Calculated properties

PBEsol+DMFT predicts that RhPt2Al3 (space group P4/mmm) has a calculated band gap Eg of 0.00 eV.
r2SCAN meta-GGA predicts that the (112̄0) facet of Ta₃Cu₂Al₃ intermetallic (space group P3m1) (4.4 Å film) has a γ_surf of 1.74 J m⁻².
r2SCAN+rVV10 predicts that ordered SrScAgTe₀.₅Se₂.₅ (space group Cm) has a mh* (harmonic average over directions) of 0.761 m₀.
r2SCAN meta-GGA gives the (100) facet of TaIr₅ intermetallic (space group Cmmm) (3.9 Å film) a mean nearest-neighbour distance of 2.558 Å, a film thickness t from the outermost nuclear positions of 2.162 Å and a shortest interatomic distance of 2.517 Å.
DFT (PBEsol) predicts that CdZn3Se2Te2 (space group Amm2) has a ΔHf of -0.49 eV/atom.
DFT (PBEsol) predicts that MgPt₄Ni₃Pd intermetallic (space group Fmm2) has a mean atomic volume of 13.5 Å³ per atom.
r2SCAN+SOC gives cadmium incorporated on the gallium sublattice in Cr₃GaN (chromium gallium nitride) (space group R3̄m) (1 in 7) a ΔE_sub of 1.38 eV.
EV93 predicts that AgCdInS3 (space group Cm) (remark: doubtful) has a mh* (harmonic average over directions) of 1.114 m₀.